DFT results

r²SCAN run on magnesium impurity at the CSL Σ5 (310)[001] symmetric tilt boundary in fcc iridium, most stable site, one solute atom per 0.94 nm² finished: shortest Mg-Ir distance from the solute = 2.75 Å, Bader charge of the Mg solute = 1.65 e, Voronoi volume of the Mg solute = 17.6 Å³